First-principles data

compound & space group & case & method & remark & result \\
\hline
isolated Li⁰–N⁰ atom pair & - & lowest electronic state found, the interaction energy over the bare nuclei's repulsion & scalar-relativistic r²SCAN & not checked against measurements & Coulomb screening factor for atoms 0.25 Å apart 0.304; Coulomb screening factor for atoms 0.3 Å apart 0.241; Coulomb screening factor for atoms 0.35 Å apart 0.191; Coulomb screening factor for atoms 0.4 Å apart 0.152; Coulomb screening factor for atoms 0.45 Å apart 0.123; Coulomb screening factor for atoms 0.5 Å apart 0.101 \\
Al(CH$_3$)$_2$ClF_ads → Al(CH$_3$)$_2$Cl_ads + F_ads on aluminum-terminated Al$_3$Ti(110) & - & - & harmonic transition-state theory on RPBE//rev-vdW-DF2 & an adsorbate has partly split & log10 of the backward rate constant in site⁻¹ s⁻¹ at 300 °C and unit coverages 10.3 \\
amorphous multicomponent oxide with In, Ga and Zn cations in a mole ratio of 3:1:1 & - & O atom (bonded to 2 In, 1 Ga and 1 Zn at 1.86 to 2.24 Å), defect-free, quenched sample 2 & LAK on r²SCAN geometries & such values missed their lab check; a learned potential made the glass & C_Q(¹⁷O) -2.23 MHz \\
β-carborundum & - & Ni at the Si position (Ni$_{\mathrm{Si}}$), charge +2, no free-carrier scattering, 1e20 defects/cm³ & PBEsol (partly with r²SCAN force constants) + T-matrix and Boltzmann transport & the same calculation in r2SCAN missed its lab check on dopants that give free carriers; the defect's scattering is probably a little low; from a small supercell, whose images affect the defect strongly & ⟨τ$_{ph}$-def⁻¹⟩ at 2 THz (IFC perturbation only) 0.22 ns⁻¹; ⟨τ$_{ph}$-def⁻¹⟩ at 3 THz (IFC perturbation only) 1.1 ns⁻¹; ⟨τ$_{ph}$-def⁻¹⟩ at 4 THz (IFC perturbation only) 3.6 ns⁻¹; ⟨τ$_{ph}$-def⁻¹⟩ at 6 THz (IFC perturbation only) 15 ns⁻¹; ⟨τ$_{ph}$-def⁻¹⟩ at 8 THz (IFC perturbation only) 88 ns⁻¹; ⟨τ$_{ph}$-def⁻¹⟩ at 12 THz (IFC perturbation only) 77 ns⁻¹ \\
amorphous InGaZnO$_4$ (a-InGaZnO$_4$) & - & O atom (bonded to 2 In and 1 Zn at 1.94 to 2.17 Å), defect-free, quenched sample 1 & r²SCAN with semicore states & such values missed their lab check; a learned potential made the glass & C_Q(¹⁷O) 4.59 MHz \\
the aqueous cleavage of the Si-H bond of Si(NH2)3-H (a cluster model of hydrogen-rich nitride or polysilazane) by OH⁻ & - & 3 further explicit waters, etchant at 1 mol/L, associative path & LC-ωPBE-D3(BJ)/SMD//B3LYP-D4 & this method missed its lab check & ΔG of the reactant complex vs. separated reactants (25 °C) 33.8 kJ mol⁻¹; G$_{rel}$ of the Si–O bond-forming, H-transfer transition state TS1 (25 °C, zero at separated reactants) 67.7 kJ mol⁻¹; relative Gibbs energy of intermediate 1 (adduct, 25 °C, separated reactants = 0) 35.3 kJ mol⁻¹; G$_{rel}$(TS2) at 25 °C (Si–H bond rupture, isolated reactants = 0) 58.1 kJ mol⁻¹; ΔG(IM2) relative to isolated reactants (bond cleaved, new group on central atom, T = 25 °C) 23.4 kJ mol⁻¹; G$_{rel}$ of the 3rd TS (H transfer, T = 25 °C, zero at separated reactants) 28.0 kJ mol⁻¹ \\
zincblende gallium monoarsenide & F-43m & Si at the Ga position (Si$_{\mathrm{Ga}}$), with the pure elements as reservoirs & rev-vdW-DF2 with HSE06 band edges & not checked against measurements & defect formation energy at mid-gap 0.84 eV; thermodynamically stable charge state at E$_F$ = E$_{VBM}$ + E$_g$/2 1 e \\
Cu→Al substitution (Cu in place of Al) at the Σ3 (111)[1-10] symmetric tilt GB in CsCl-structure IrAl & - & one solute atom per 0.62 nm² & DFT (PBEsol) & not checked against measurements; the fracture surfaces are metastable & Rice-Wang strengthening energy per solute atom (positive = strengthening, negative = embrittling), solute left at its as-cleaved site 0.28 eV \\
zinc-blende InP & F-43m & Bi on In's site & r²SCAN+rVV10 & - & number of unpaired electrons in the +2 charge state 0.0; number of unpaired electrons in the +1 charge state 1; number of unpaired electrons in the 0 charge state 0.0; Bi site-projected magnetic moment inside the PAW augmentation sphere, defect charge +1 0.00 μB \\
the reaction C6H6* → cyclo[CCHCHCHCHCH]* + H* on Mo/N-terminated β-Mo2N(001) & - & - & RPBE//rev-vdW-DF2 & - & E$_a$ from the adsorbed reactant 1.17 eV; energy of the activated complex relative to the reactant in the gas phase 0.27 eV \\
amorphous Si$_3$N$_4$ surface with 4.3 NH$_2$ nm⁻² and 4.3 NH nm⁻² & - & reaction N-H* + Ru(PhEt)(Et-chd) → N-Ru(Et-chd)(PhEt·H)* (Ru(PhEt)(Et-chd) = (1-ethyl-1,4-cyclohexadiene)(ethylbenzene)ruthenium), 1.16 nm² cell, gas at 10 Pa & transition-state theory on HSE06-D3(BJ)//r²SCAN+rVV10 & r2SCAN+rVV10 missed its lab check on sticking probabilities; a lower path may exist; crowded by its periodic images; its edge-sharing tetrahedra may be unusually reactive; one patch of a glass that a learned potential made; the adsorbed and transition states count from slightly different forms of the surface; the product can fall back, so it assumes a further step that takes 1 s; the reference surface relaxed to a lower form; the slab has a lower form; with estimated vibrations & log10 of the net rate per site in s⁻¹ at 150 °C, ignoring competing reactions -16.9; log10 of the net rate per site in s⁻¹ at 250 °C, ignoring competing reactions -16.7; log10 of the net rate per site in s⁻¹ at 350 °C, ignoring competing reactions -16.5; log10 of the net rate per site in s⁻¹ at 450 °C, ignoring competing reactions -16.4 \\
nickel (100) surface, bare before adsorption, with 16.7 × 10¹⁴ N atoms/cm² adsorbed & - & 0.96 nm² cell & r²SCAN+rVV10 & a rebuilt layer, which a real surface needn't reach; from a provisional projection; its electronic state is in doubt & initial-state average ICOHP of the back bonds to Ni left unbroken, for surface Ni that gains 2 added N neighbors -1.07 eV; final-state average ICOHP of the unbroken back bonds to Ni of surface Ni atoms having 2 added N neighbours -0.58 eV \\
gaseous Nb(NH2)4 & - & name: tetraamidoniobium & ωB97X-D3(BJ) & - & zero point energy (ZPE) 2.721 eV \\
adsorbed Pt monomer on Ru(0001) with a complete H adlayer occupying the threefold fcc sites & - & - & r²SCAN+rVV10 & this method missed its lab check on metal adatoms; a lower site may have been missed; the adatom is metastable, as it's lower once it enters or rearranges the surface & adatom adsorption energy, E$_{ads}$ = E(slab+atom) − E(slab) − E(atom) -4.224 eV \\
reaction Al(acac)(CH3)* → Al(CH3)* + acac* on Al-terminated θ-CuAl2(001) & - & acac: acetylacetonate & r²SCAN+rVV10//rev-vdW-DF2 & this method puts whole depositions too far uphill; the surface itself rearranges & ΔE$_r$ (each adsorbed species calculated separately) 0.56 eV \\
bare (110) face of tungsten & - & reaction HfCp(NMe2)3 → C11H22HfN3* + H* (by C-H scission; HfCp(NMe2)3 = (cyclopentadienyl)tris(dimethylamido)hafnium) at a full inhibitor layer of 1,3-dimethylimidazol-2-ylidene (bound by IMe → C5H7N2* + ½ H2; 3.4 per nm²), 1.48 nm² cell, gas at 10 Pa & transition-state theory on optB88-vdW//r²SCAN+rVV10 & not checked against measurements; a product has no bond to the surface, and might desorb; an unconfirmed saddle; assumes that the H is carried off; with estimated vibrations & log10 of the net rate per site in s⁻¹ at 150 °C, ignoring competing reactions -17.1; log10 of the net rate per site in s⁻¹ at 250 °C, ignoring competing reactions -15.2; log10 of the net rate per site in s⁻¹ at 350 °C, ignoring competing reactions -13.8 \\
H abstraction from adsorbed BHOC(CH$_3$)(CHC(CH$_3$)(O)), giving BOC(CH$_3$)(CHC(CH$_3$)(O))* + H*, on Mo(110) & - & - & RPBE//rev-vdW-DF2 & not checked against measurements & ΔE$_r$ (each adsorbed species calculated separately) 0.08 eV \\
gas-phase reaction ZnH(NHtBu) → ZnH(NH2) + Me2C=CH2 & - & - & ωB97M-V//PBE0-D3(BJ) & not checked against measurements & H$_{TS}$ − H$_{reactants}$ at 298 K, single step 273.3 kJ mol⁻¹; Δ‡G (one step, 298 K, 1 bar) 273 kJ mol⁻¹; Δ‡G (one step, 500 K, 1 bar) 273 kJ mol⁻¹; Δ‡G (one step, 700 K, 1 bar) 273 kJ mol⁻¹ \\
wurtzite cadmium(II) selenide & P6$_3$mc & interstitial Ni (Ni$_{\mathrm{i}}$) & r²SCAN+rVV10 with HSE06 band edges & a lower state may be missing; spin-orbit coupling matters here, and is left out; less sure for a partly filled d or f shell; a charge may not be stable & transition level ε(+1/+2) measured from the VBM 0.19 eV; transition level ε(+1/+2) measured down from the CBM 1.39 eV \\
the reaction NH* → H* + N* on Ni/Si-terminated NiSi(111) & - & - & optB88-vdW//rev-vdW-DF2 & not checked against measurements & ΔE$_r$ (each adsorbed species calculated separately) 0.12 eV \\
AlHMe2 adsorbed on hydroxylated monoclinic HfO2(-111), with 2.3 terminal OH and 2.3 bridging OH per nm² & - & coverage 0.76 per nm², intact & r²SCAN+rVV10 & a bond of the surface opens & E$_{def}$,surf 1.44 eV; adsorbate strain energy (distortion/interaction analysis) 1.95 eV; interaction energy between the deformed adsorbate and the deformed surface -6.13 eV; nonlocal dispersion contribution to the adsorption energy -0.37 eV \\
Al vacancy on Al/Nb-terminated D022 Al3Nb(112) & - & ideal cut & RPBE & the same calculation in r2SCAN missed its lab check on pure metals' adatoms; its lowest form is Nb vacancy plus Nb on Al's site & migration energy E$_m$ for motion along [11-1] 1.56 eV; ΔE$_f$ + ΔE$_m$ for diffusive transport along [11-1], stoichiometric crystal at 300 °C 2.89 eV; migration barrier along [11-1] relative to the lowest metastable state on the path 1.09 eV; diffusion barrier E$_m$ perpendicular to [11-1] 1.22 eV; activation energy for diffusion perpendicular to [11-1] (formation + migration), stoichiometric crystal at 300 °C 2.56 eV; migration energy perpendicular to [11-1] referenced to the lowest metastable state on the path 0.75 eV \\
reaction MoHCp2* → MoCp2* + H* on Mo/Si-terminated tetragonal MoSi2(110) & - & - & harmonic transition-state theory on r²SCAN+rVV10//rev-vdW-DF2 & the same calculation in rev-vdW-DF2 missed its lab check on barriers & base-10 logarithm of the forward reaction rate constant in s⁻¹ at 200 °C 7.0; base-10 logarithm of the forward reaction rate constant in s⁻¹ at 300 °C 8.2; base-10 logarithm of the forward reaction rate constant in s⁻¹ at 400 °C 9.0; log10 of the backward rate constant in site⁻¹ s⁻¹ at 300 °C and unit coverages 7.6 \\
excess K atom in non-crystalline W$_2$N & - & relaxed from the largest voids, mean over sites & r2SCAN meta-GGA & a learned potential made the glass & q$_{Bader}$(K) at the energy minimum 0.69 e; atoms-in-molecules (AIM) volume of K at its stable site 14.2 Å^3; μ(K) at the equilibrium site 0.0 μB; distance from K to its nearest neighbor at rest 2.51 Å \\